crystal & symmetry & case & functional & remark & result \\
\hline
Ga3AlN2P2 & P1 & - & r2SCAN & - & lattice parameter along the a axis 3.499 angstrom; cell length b 6.103 angstrom; cell parameter along the c axis 12.00 angstrom \\
CdSn5O6 & Pm & sheet, 2 layers & r2SCAN+D3(BJ) & doubtful & conduction band minimum below the vacuum level 3.4 eV \\
orthorhombic AuInTe₂ (gold indium telluride) & Pbcn & neutral Te monovacancy, 32-atom cell, from the pure elements & HSE06+D3(BJ) & doubtful: it includes the strain energy of another functional's geometry & formation energy 2.2 eV \\
monoclinic NbInO₄ & - & substitutional Ga impurity at the Nb site, 1 in 4 & r2SCAN+D3(BJ)-ATM & - & substitution energy E_sub 7.9 eV \\
V6WMn & P4/mmm & - & r2SCAN & - & lattice parameter along the a axis 4.191 angstrom; cell parameter along the c axis 5.981 angstrom; theoretical density 8.604 g/cc; ⟨d_NN⟩ 2.557 angstrom; average nearest-neighbor distance around W (CN = 8) 2.610 angstrom \\
orthorhombic ordered MoS₁.₅Te₀.₅ & Pmc2₁ & - & rVV10 & - & lowest Γ-point phonon frequency excluding acoustic modes (imaginary reported as negative) 25.72 cm^-1 \\
orthorhombic BiCu₆AsTe₈ & Amm2 & - & PBEsol & - & mean atomic volume 27 Å³/atom \\
triclinic SnPb₂S₂Se & P1 & neutral Sn on the Se site (next to 3 Pb and 3 Sn), 36-atom cell & HSE12s & - & calculated maximum bandgap in the neighbourhood of the Fermi energy 0.534 eV; calculated energy separation between the highest filled and lowest empty states 0.534 eV \\
wurtzite-derived TiZnN₂ (010) & - & 13.0 Å film & r2SCAN+rVV10 & - & surface energy 2.0 J m⁻² \\
orthorhombic Ti-W compound TiW₃ (010) & Immm & 8.9 Å film & HSEsol & doubtful: it includes the strain energy of another functional's geometry & surface energy 3.5 J m⁻² \\
monoclinic Al₂In₄N₃P₃ & Cm & - & LDA & - & average DOS within approximately ±0.4 eV of the Fermi level 0.108 states/eV per atom \\
MnSi₂ (manganese silicide) & - & (001) slab, about 15 Å thick, with Ge for the outermost Si & LDA & - & net spin moment 0.1 Bohr magnetons per atom \\
monoclinic Ti-Ta compound TiTa₅ & P2₁/m & substitutional Hf impurity at the Ti site, 1 in 4 & PET-OMat-S (machine-learned potential) & - & substitution energy E_sub 0.2 eV \\
SrRh6GeAs3 & P-6m2 & neutral Rh vacancy (11-fold site), 33-atom cell, from the pure elements & PBEsol & - & formation energy 1.4 eV \\
BaNi2Si & P63/mmc & (11-20) surface, 10.0 Å film & HSE12 & doubtful & average DOS within approximately ±0.2 eV of the Fermi level 0.472 states/eV per atom \\
tetragonal Ca-Cu-In-Ga compound Ca₂Cu₃InGa₄ & P4̄m2 & substitutional Ge impurity at the In site, 1 in 4 & PBEsol & - & average DOS within approximately ±0.4 eV of the Fermi level 0.375 states/eV per atom \\